| crystal | symmetry | system | functional | remark | result |
|---|---|---|---|---|---|
| 4H-SiC | P63mc | interstitial C next to interstitial C, 4H polytype, charge 0, Cs symmetry, local vibrational mode: the highest of 7, shared by the defect's C and C | HSE06 at r2SCAN's lattice | - | vibrational frequency in the harmonic approximation 1636 cm-1 |
| Si(111) surface with all other sites capped by H | - | gain peak (mostly the Si-H stretch of SiH bonded to two Cl and Si) in the infrared difference spectrum (after less before, reacting groups only, field normal to the surface, 20 cm-1 line width) of the step SiH2Cl2(g) → SiHCl2* + H* (at two neighbouring top atoms (bare Si and bare Si)), cell area 1.2 nm² | r2SCAN+rVV10 | the product may have lower forms | vibrational frequency in the harmonic approximation 2221 cm-1 |
| hydroxylated α-Al2O3(0001) surface with 15.3 bridging OH groups per nm² | - | band of the O-H stretch of OH bonded to two Al (the lower in wavenumber of 2 such; 4 modes per cell) at the reacting site before the step O-H* + HfI4 → O-HfI3* + HI, cell area 1.4 nm² | r2SCAN+rVV10 | such values missed their lab check in r2SCAN+rVV10 | harmonic freq. (intensity-weighted avg.) 3806 cm-1; Morse-corrected vibrational frequency 3619 cm-1; harmonic frequency of the deuterated isotopologue (D replacing H) 2769 cm-1 |
| quartz (SiO2) | No. 154 | substitutional C on the O site paired with the F interstitial, charge +1, C1 symmetry, local vibrational mode: the 2nd highest of 2, an asymmetric Si-C-Si stretch, in a phonon gap | DFT (r2SCAN) | its lab check passed, but had no case like this | vibrational frequency in the harmonic approximation 958 cm-1; harmonic LVM frequency (defect carbon as ¹³C instead of ¹²C) 929 cm-1 |
| β-Si3N4(0001) with 6.0 Si-H and 6.0 NH per nm² | - | band of the antisymmetric Si-N stretch of NH bonded to two Si (mixed with the bend of SiH bonded to three N; bend of NH bonded to two Si; 9 modes per cell), cell area 1.5 nm² | DFT (PBEsol) | such values missed their lab check in r2SCAN+rVV10 | harmonic freq. (intensity-weighted avg.) 901 cm-1 |
| β-Ga2O3 | C2/m | N on O's site next to a vacancy of Ga, charge +3, at a 4-fold site of Ga and a 3-fold site of O, C1 but nearly Cs symmetry, local vibrational mode: the highest of 3 | PBEsol at r2SCAN's lattice | its lab check passed, but had no case like this; the defect's name may not fit its relaxed structure | vibrational frequency in the harmonic approximation 1054 cm-1 |
| H-terminated diamond(111) (one H per surface C atom) | - | band of the rock of CH3 bonded to Si (the lower in wavenumber of 2 such; 2 modes per cell) at the reacting site after the step C-H* + SiMe3(NMe2) → C-SiMe3* + HNMe2, cell area 0.9 nm² | DFT (PBEsol) | the product may have lower forms | harmonic freq. (intensity-weighted avg.) 743 cm-1 |
| monoclinic HfO2 | - | substitutional Zr on the Hf site paired with the N interstitial, charge +3, C1 symmetry, local vibrational mode: the highest of 2 | RPBE at r2SCAN's lattice | its lab check passed, but had no case like this; the structure may be metastable in r2SCAN | harmonic vibrational frequency (96-site supercell, single k-point) 998 cm-1 |
| gaseous ZrBr3⁺ | - | singlet, cation of: zirconium tribromide | ωB97X-D3(BJ) | - | harmonic wave number ν̃ of vibration 1 of 6 in order of increasing energy 64 cm-1; harmonic wave number ν̃ of vibration 2 of 6 in order of increasing energy 74 cm-1; harmonic wave number ν̃ of vibration 3 of 6 in order of increasing energy 74 cm-1; harmonic wave number ν̃ of vibration 4 of 6 in order of increasing energy 307 cm-1; harmonic wave number ν̃ of vibration 5 of 6 in order of increasing energy 373 cm-1; harmonic wave number ν̃ of vibration 6 of 6 in order of increasing energy 373 cm-1 |
| gaseous W(NO)⁻ | - | triplet, anion of: nitrosyltungsten | ωB97X-D3(BJ) | a ground state's spin is unsure | harmonic wave number ν̃ of vibration 1 of 4 in order of increasing energy 366 cm-1; harmonic wave number ν̃ of vibration 2 of 4 in order of increasing energy 368 cm-1; harmonic wave number ν̃ of vibration 3 of 4 in order of increasing energy 612 cm-1; harmonic wave number ν̃ of vibration 4 of 4 in order of increasing energy 1515 cm-1 |
| ZnTe | F-43m | N on Te's site next to interstitial H, charge 0, C3v symmetry, local vibrational mode: the 2nd highest of 5, a bend or wag of H across its bond to N, 2-fold degenerate | RPBE at r2SCAN's lattice | - | harmonic vibrational frequency (64-site supercell, single k-point) 852 cm-1 |
| sinoite (Si2N2O) | - | H interstitial, charge -1, C1 symmetry, local vibrational mode: the highest of 2, mainly a stretch of Si-H | RPBE at r2SCAN's lattice | - | vibrational frequency in the harmonic approximation 2007 cm-1 |
| diamond-cubic Ge | Fd-3m | interstitial H, at the measured lattice, charge -1, C3v symmetry, local vibrational mode: the 2nd highest of 2, a bend or wag of H across its bond to Ge, 2-fold degenerate | RPBE | the cell may be too small | harmonic vibrational frequency (64-site supercell, single k-point) 725 cm-1 |
| bare AlN(10-10) | - | band of the antisymmetric deformation of CH3 bonded to Al and Si (mixed with the antisymmetric deformation of CH3 bonded to Si; 2 modes per cell) at the reacting site after the step SiMe3(NMe2) → SiMe3* + NMe2*, 0.9 nm² cell | DFT (PBEsol) | the product may have lower forms | harmonic freq. (intensity-weighted avg.) 1404 cm-1 |
| H-terminated Si0.5Ge0.5(100)-(2×1) (one H per dimer atom) | - | band of the bend of SiH bonded to two Ge and Si (4 modes per cell) at the reacting site before the step Si-H* + Hf(NMe2)4 → Si-Hf(NMe2)3* + HNMe2, cell area 1.2 nm² | DFT (PBEsol) | one random arrangement of the alloy | harmonic freq. (intensity-weighted avg.) 581 cm-1 |